First-principles data

HSE predicts that Ba$_3$YIr$_2$O$_9$ (P6$_3$/mmc, No. 194) has a calculated band-gap energy of 0.00 eV.
r²SCAN+rVV10 predicts that Li$_3$SbSe$_4$ (I$\bar{4}$2m, No. 121) has a calculated band-gap energy of 1.83 eV.
r²SCAN predicts that Y$_3$Sc$_2$Sn$_3$ (P6$_3$/mcm, No. 193) has a calculated band-gap energy of 0.00 eV.
r²SCAN gives WMnCo (Imma, No. 74) a calculated band-gap energy of 0.00 eV.